At the r2SCAN+rVV10//rev-vdW-DF2 level, the reaction H2* → 2 H* on Ru(0001) precovered with 5.9 CO per nm² (1.02 nm² cell) (remark: not checked against measurements) shows a ΔE of reaction with adsorbates at infinite separation of -0.72 eV.
At the optB86b-vdW on r2SCAN geometries level, vacancy-assisted magnesium migration in Al1 C1 Ta2 (P63/mmc, #194) (substituting for Al, as a complex with a vacant Al site) (remark: not checked against measurements) shows a solute–vacancy binding enthalpy at 0 K (positive when the pair is bound) of -0.06 eV.
According to r2SCAN molecular dynamics, the recoil ejection of GeO from the surface of bare p(2×2) buckled-dimer (100) surface of germanium modified by adding 6.3 oxygen atoms per square nanometer (kick along the outward normal to the group GeO as a whole with ligands that it shared with its neighbours, which has 1 Ge-O and 1 O-Ge bonds to the surface and whose Ge is outermost, 1.28 nm² cell at 0 K, one trajectory after a recoil of 7.037 eV) has a force on GeO at 14.9 fs (positive back toward the surface) of 5.22 eV/Å, a force on GeO at 32.14 fs (positive back toward the surface) of 3.98 eV/Å, a force on GeO at 56.14 fs (positive back toward the surface) of 1.28 eV/Å, a force on GeO at 86.14 fs (positive back toward the surface) of 0.72 eV/Å, a force on GeO at 125.14 fs (positive back toward the surface) of 0.42 eV/Å and a force on GeO at 170.14 fs (positive back toward the surface) of 0.17 eV/Å.
According to G0W0@ωB97X-D3(BJ)//ωB97X-D3(BJ), gaseous GaH(OMe) (name: hydrido(methoxo)gallium) (remark: not checked against measurements) has a binding energy of occupied level 1, counted from the highest, with levels of like energy grouped of 8.2 eV, a binding energy of occupied level 2, counted from the highest, with levels of like energy grouped of 10.5 eV, a binding energy of occupied level 3, counted from the highest, with levels of like energy grouped of 10.7 eV, a binding energy of occupied level 4, counted from the highest, with levels of like energy grouped of 11.3 eV, a binding energy of occupied level 5, counted from the highest, with levels of like energy grouped of 12.5 eV and a binding energy of occupied level 6, counted from the highest, with levels of like energy grouped of 13.3 eV.
At the PBEsol ΔSCF on r2SCAN geometries level, an O atom (bonded to 1 Ti at 1.84 Å and 1 Ta at 1.92 Å with an angle of 153°; 3.5 Å from the defect's centre; 2.0 Å into the amorphous Ta2O5 from the electrode's outer plane) at interstitial H (2.4 Å into the amorphous Ta2O5 from the electrode's outer plane) in a stack of sandwich of non-crystalline Ta2O5 between TiN(001) slabs (oxygen content raised by 5.2 atoms per nm²) (remark: atoms' shifts narrowly missed their lab check; one small model of the interface; the shift's zero is unsure by a few tenths of an eV) shows an O 1s core-level shift relative to the mean binding energy 3 to 5.5 Å from the metal in defect-free amorphous Ta2O5 of -0.38 eV, an O 1s ΔBE, initial-state part (ref. mean line 3–5.5 Å from the metal in defect-free a-Ta2O5) of 0.09 eV and an O 1s final-state shift relative to the mean line of defect-free amorphous Ta2O5 between 3 and 5.5 Å from the metal of -0.47 eV.
At the rev-vdW-DF2 level, the transition state for diffusion of B into the Mo/Si-terminated tetragonal MoSi2(110) surface (θ_B = 1.9 atoms/nm², between the lowest energy minima in the depth ranges 0–2.15 Å and 2.15–4.3 Å) (remark: the saddle leads to a state with a displaced host atom) shows a B vib. freq. (fixed host, lower of 2 modes ⊥ to path) of 432 cm-1 and a B vib. freq. (fixed host, higher of 2 modes ⊥ to path) of 697 cm-1.
At the r2SCAN with a full core hole level, a random O atom in amorphous In-Ga-Zn oxide (In:Ga:Zn = 2:1:1) (defect-free) (remark: such values missed their lab check; a learned potential made the glass) shows a mean O K-edge centroid energy for O bonded to 1 In, 2 Ga and 1 Zn (4 sites, 528–548 eV window, 1 eV broadening, calibrated against the experimental ZnO peak) of 538.62 eV and a mean O K-edge centroid energy for O bonded to 1 In, 1 Ga and 1 Zn (5 sites, 528–548 eV window, 1 eV broadening, calibrated against the experimental ZnO peak) of 538.46 eV.
According to r2SCAN meta-GGA, heavily Hf-doped α-Ga2O3 (R-3c), [Hf] = 6.5×10²⁰ cm⁻³ (1.56% of Ga sites) (regularly spaced neutral dopants, constrained to the pristine r2SCAN cell, no SO coupling) (remark: the same calculation in HSE06 missed its lab check) has a Fermi energy measured from the top of the valence band of 4.433 eV, an electron optical effective mass of 0.378 m_e and an unscreened Drude plasma energy of 1.54 eV.
According to non-spin-polarized r2SCAN+rVV10//rev-vdW-DF2 in VASP, Cl–Si bond cleavage in adsorbed SiCl on Rh(100), leaving Cl* and Si* (remark: the same calculation in rev-vdW-DF2 missed its lab check; these minima needn't be the lowest) has an E_a,fwd (from the adjacent pre-TS minimum) of 0.821 eV and an intrinsic reverse barrier from the local minimum adjoining the transition state on the product side of 1.103 eV.
According to RPBE//rev-vdW-DF2, SiH2Cl2 on Si-terminated TaSi2(10-12) with 7.9 preadsorbed CH3O per nm² (A = 1.53 nm²) (remark: the same calculation in rev-vdW-DF2 missed its lab check on clean surfaces; the surface itself rearranges; the layer rearranges into a lower form than its reference; an adsorbed state may be short-lived; it may split as it lands; the layer has a lower arrangement that the search missed; the search may have missed a lower arrangement of the layer; may include a further rebuilding of the surface) has an adsorption energy, with more negative values meaning stronger binding of 0.20 eV.
According to r2SCAN+rVV10, the band of the bend of CH bonded to two C and Ru (mixed with the C-C stretch of CH bonded to two C and Ru; the 5th highest in wavenumber of 7 such; 7 modes per cell) at the reacting site after the step RuCp2 → C10H9Ru* + H* (RuCp2 dissociates at a C-H bond of a ring) on (2×2)-O/Ir(111), 0.25 ML in fcc hollow sites (simulation cell of 1.0 nm²) (remark: the product may have lower forms) has an assigned motion's contribution to the vibrational band of 67 %.
At the r2SCAN ΔSCF level, a N_O-F_O pair in rhombohedral LaAlO3 (charge 0, atom: N with 2 Al at 1.88 to 1.91 Å and 4 La at 2.52 to 2.76 Å, part of the defect) (remark: such values missed their lab check) shows a N 1s core-level binding energy shift relative to substitutional N on the O site in charge state -1 of 0.22 eV, an initial-state contribution to the N 1s core-level shift relative to substitutional N on the O site in charge state -1 of 0.22 eV and a N 1s XPS shift due to final-state effects (referenced to nitrogen substituting for oxygen in the -1 charge state) of 0.00 eV.
According to ωB97M-V/SMD//B3LYP-D4, the second transition state in the aqueous cleavage of the Si-H bond of SiH2(OH)-H by HF (3 further explicit waters, etchant at 1 mol/L, associative path; at this point: Si-H breaks and H transfer) has a Si–H(leaving group) Wiberg bond index of 0.41, a partial charge on the central Si from IAO population analysis of 1.28 e and a leaving H atom charge (IAO) of -0.27 e.
According to HSE06 hybrid DFT, a S_O-Cu_Zn pair in zincite (ZnO) (charge +2, spin 1/2, about C1 symmetry, nucleus: O with 1 Cu at 1.82 Å and 3 Zn at 1.97 to 2.03 Å, 1.82 Å from the atom with the most spin, mean of 2 alike) has a ¹⁷O isotropic hyperfine coupling constant of -19.3 MHz, an axial component of the ¹⁷O hyperfine tensor, (A∥ − A_iso)/2 of -14.8 MHz, a ¹⁷O quadrupolar coupling constant C_Q of -1.43 MHz, a quadrupolar asymmetry parameter η_Q of 0.62, a net spin within the atom's Voronoi cell of 0.081 electrons and a local s-channel spin population (PAW-sphere projection) of 0.003 electrons.
At the HSE06 on r2SCAN geometries level, a Zn atom (bonded to 4 O; 2.72 Å from the defect) at interstitial H (charge +1; as a hydroxyl; nearest metals Ga at 2.4 Å, Ga at 2.5 Å, Zn at 2.6 Å, Zn at 2.7 Å and Ga at 2.9 Å) in a-InGaZnO (In:Ga:Zn = 1:3:6) (remark: such values missed their lab check; a learned potential made the glass) shows a ⁶⁷Zn NQCC (C_Q) of -14.8 MHz.
According to HSE06 hybrid DFT, an O_i-Hf_Y pair in bixbyite Y2O3 (charge 0, spin 1/2, on the Y site with 6 O at a mean 2.28 Å, about C1 symmetry, nucleus: Hf with 7 O at 2.11 to 2.23 Å, part of the defect, 2.11 Å from the atom with the most spin) (remark: this charge is never the stable one; the isotropic part lacks core polarization) has a Hf-177 isotropic HFCC of -25.8 MHz and an axial part (A∥ − A_iso)/2 of the ¹⁷⁷Hf hyperfine tensor of -0.81 MHz.
At the HSE06 hybrid DFT level, Ge on La's site next to Zr on La's site in hexagonal La2O3 (P-3m1) (in its lowest form at each charge) (remark: not checked against measurements) shows a lowest principal value of the elastic dipole tensor for q = +2, E_F = E_VBM (positive = expansive) of -17.3 eV, an intermediate principal component of the defect elastic dipole in charge state +2, Fermi energy at the valence-band maximum, positive for a defect that expands the host of -13.8 eV and a largest principal elastic dipole component, q = +2, Fermi level referenced to and set at the VBM (positive sign for lattice dilation) of 4.9 eV.
According to GGA-PBEsol, Co1 Fe1 (Pm-3m, #221) (under (110)[001] shear, all other stress components relaxed) has a minimum eigenvalue of the acoustic tensor at 14% shear strain of 26.5 GPa and a minimum eigenvalue of the acoustic tensor at 17.5% shear strain of 13.7 GPa.
According to HSE06 on r2SCAN geometries, an O vacancy holding one H (charge 0; as H on metal; the missing O was bonded to 4 Zn; nearest metals Zn at 1.8 Å, Zn at 1.9 Å, Zn at 2.1 Å, Zn at 2.4 Å and Zn at 3.6 Å) in amorphous gallium zinc oxide with an atomic Ga:Zn ratio of 1:5 (remark: not checked against measurements; a learned potential made the glass; this form is never the stable one in HSE06) has a standard deviation of the full EPR spectrum due to In, Ga and H hyperfine splittings of 1.5 mT, a standard deviation of the full EPR spectrum due to In, Ga and H hyperfine splittings excluding the largest-contributing nucleus of 1.0 mT and a spin-density participation ratio normalised to a cell of about 150 atoms of 0.050.
At the ωB97M-V/SMD//B3LYP-D4 level, the aqueous cleavage of the Si-N bond of Si(SiH3)(NH2)2-NHSiH3 (a cluster model of silicon-rich nitride) by HF with H3O⁺ (associative reaction path, 1 M etchant as a preformed complex, 3 added explicit waters) (remark: this method missed its lab check; probably overstates the barrier, as another protonated group would leave first; ωB97M-V's Si-N barriers are far below those from measured etch rates) shows a ΔE‡_elec(gas) contribution to ΔG‡ (25 °C) of 58.5 kJ mol⁻¹, a continuum solvation correction ΔΔG_solv to the free-energy barrier at 25 °C of -21.3 kJ mol⁻¹, a zero-point energy contribution to the Gibbs free energy of activation at 25 °C of -6.0 kJ mol⁻¹, a thermal enthalpy contribution to the Gibbs free energy of activation at 25 °C of -7.1 kJ mol⁻¹ and a −TΔ‡S (25 °C) of 14.9 kJ mol⁻¹.
At the r2SCAN meta-GGA level, an O atom (bonded to 3 In and 1 Zn; 3.29 Å from the defect) at an O vacancy with one H 3.8 Å away (charge -1; as H on metal; the missing O was bonded to 3 In and 1 Zn; the metals nearest to the vacant site are Zn at 1.8 Å, In at 1.8 Å, In at 2.2 Å, Zn at 2.9 Å and In at 3.2 Å) in amorphous In-Zn oxide (In:Zn = 2:1) (remark: not checked against measurements; a learned potential made the glass; it may ionize in a larger cell; metals trap two of the electrons, and in HSE06 such forms are almost never as stable as charge +1; without the cell's charged background, about 0.2 eV higher per unit of positive charge; with the core hole its sign may differ) shows an initial-state oxygen 1s core-electron binding energy minus its mean value in the film without defects of 0.23 eV and an O 1s BE shift (initial state only, same atom, defective minus pristine) of -0.04 eV.
According to r2SCAN ΔSCF on r2SCAN+rVV10 geometries, an Al atom (bonded to 3 Cl, and to 2 N of the surface) of intact adsorbed AlCl3 on β-Si3N4 (10-10) with surface densities of 4.5 nm⁻² for NH2 and 4.5 nm⁻² for NH (adsorbate coverage of 0.76 per nm²) (remark: not checked against measurements) has a ΔBE(Al 2p3/2) vs. gas-phase AlCl3 (reference Al bonded to 3 Cl) of -3.82 eV, an Al 2p3/2 BE shift, initial-state part (reference: Al bonded to 3 Cl in gas-phase AlCl3) of -2.54 eV and a final-state contribution to the Al 2p3/2 core-level shift relative to Al bonded to 3 Cl in gas-phase AlCl3 of -1.28 eV.
According to rev-vdW-DF2, a stack of MoSe2, MoSe2 and WSe2 (bottom to top) in AbA BcB AbA stacking (sites lettered from the bottom, anions in capitals, strained to a common lattice) (remark: not checked against measurements; sensitive to the choice of valence shells) has a per-interface interlayer cohesive energy of 22.59 meV/Å^2.
According to r2SCAN meta-GGA, a V_B-C_B pair in hexagonal BN (-2 charge state, lattice parameters fixed at experimental values) (remark: such values missed their lab check) has an initial-state N 1s BE shift vs. pristine bulk (one atom, 3.1 Å from defect center) of -0.74 eV, an initial-state N 1s BE shift vs. pristine bulk (one atom, 3.5 Å from defect center) of -1.57 eV, an initial-state N 1s BE shift vs. pristine bulk (one atom, 3.6 Å from defect center) of -2.17 eV, a N 1s binding energy shift from the defect-free crystal in the initial-state approximation, for one atom 3.8 Å from the defect centre (lower value of 2 site types at this distance) of -2.19 eV and an initial-state chemical shift of the nitrogen 1s binding energy, referenced to the perfect lattice, for the atom with the higher value of 2 distinct kinds lying 3.8 Å from the centre of the defect of -0.34 eV.
At the TASK on r2SCAN geometries level, InP (space group F-43m) doped with 6.1×10²⁰ cm⁻³ Sc occupying 3.12% of the In sublattice (neutral dopants in a periodic supercell, lattice constants fixed at the undoped r2SCAN+rVV10 values, without SOC) (remark: not checked against measurements) shows a number of itinerant carriers in the host bands per dopant of 0.00.
According to r2SCAN-D4//ωB97X-D3(BJ), the gas-phase oxygen atom transfer (OAT) reaction of RhH(CO)3 with N2O forming RhH(O)(CO)3 and N2 (remark: the same calculation in ωB97M-V missed its lab check on activation energies; part of the path wasn't followed, so the barrier may be higher; a far lower saddle may exist) has an activation enthalpy ΔH‡ at 298 K for the singlet pathway from isolated reactants of 184.1 kJ mol⁻¹.
At the HSE06-D3(BJ)//r2SCAN+rVV10 level, the etch step (*Ge)2(*SiCl)GeCl → the surface without it + GeCl2(g) (GeCl2 leaving, with its neighbour's Cl; once the site has reacted with 1 Cl2) on adsorbate-free Si0.5Ge0.5(100)-p(2×2) (buckled dimers) (in-plane cell area of 1.22 nm²) (remark: r2SCAN+rVV10 missed its lab check on desorption; for the first to leave a perfect terrace; one random arrangement of the alloy) shows a ΔE_rxn (to separated products) of 5.08 eV.
According to r2SCAN+rVV10, the Co interstitial embedded within the layer of free-standing monolayer InSe (remark: such values missed their lab check) has an acceptor level (-1/0) above E_v of 1.95 eV, an acceptor level (-1/0) below E_c of 0.12 eV and a vacuum-referenced (0/-1) charge transition level of -4.32 eV.
At the optB88-vdW//rev-vdW-DF2 level, Ru(chd)(CO) adsorbed on Al/Ru-terminated RuAl(110) (chd: 1,3-cyclohexadiene) (remark: the same calculation in rev-vdW-DF2 missed its lab check) shows a formation energy referenced to solid Ru and gas-phase CH4, H2O and H2 of 6.29 eV.
According to rev-vdW-DF2, an ordered monolayer of the thiol C11H22S (R-SH → RS* + H*, R = undec-10-enyl, H* on a surface anion) on adsorbate-free rutile-type SnO2(110) (2-molecule cell, 4.66 molecules/nm²) (remark: sensitive to the slab's thickness) has a count of tail torsion angles in the gauche state of 0 per cell, a mean molecule–substrate bond count of 1 per molecule and an average S–Sn bond length (molecule–surface) of 2.55 Å.
According to r2SCAN meta-GGA, a Sc_Si-Ga_Si pair in 4H-SiC (P63mc, #186) (lowest-energy configuration for each charge state) (remark: not checked against measurements) has a defect relaxation volume in charge state -1 at E_F = E_VBM of 13.4 Å3, a defect relaxation volume in charge state -1 at E_F = E_CBM of 13.0 Å3, a rate of change of the formation energy with equibiaxial tensile strain in (001), charge -1, Fermi level at the top of the valence band of -383 meV/%, a rate of change of the formation energy with uniaxial-stress tensile strain along [100], q = -1, Fermi energy at the valence band edge, lowest value over orientations of -161 meV/% and a maximum strain derivative of the defect formation energy over orientations, uniaxial tension along [100], charge state -1, Fermi level at the VBM of -149 meV/%.
At the r2SCAN ΔSCF level, an Ir_Ge center in argutite (GeO2) (charge -1, atom: Ge with 6 O at 1.84 to 1.93 Å, 2.9 Å from the defect) (remark: such values missed their lab check) shows a ΔBE(Ge 2p) vs. defect-free bulk of -0.63 eV, a Ge 2p BE shift due to initial-state effects, relative to the perfect lattice of -0.57 eV and a ΔE_B(Ge 2p) due to final-state effects (vs. the pristine host) of -0.06 eV.